Computed values

| Compound | Space group | Theory | avg. NN distance at the Pt site (6 neighbors) [Å] |
|---|---|---|---|
| HfPtS8Sn2 | C2/m | r²SCAN | 2.413 |
| PtS4Zr | Cm | r²SCAN+D3(BJ) | 2.457 |
| Pt2S2Se4Zr | C2/m | r²SCAN+rVV10 | 2.468 |